Calculations on the magnesium nickel antimonide MgNi5Sb (space group P4/mmm, #123) with DFT (r2SCAN) yield a density of states at the Fermi level with spin-orbit coupling of 0.62 per eV per atom.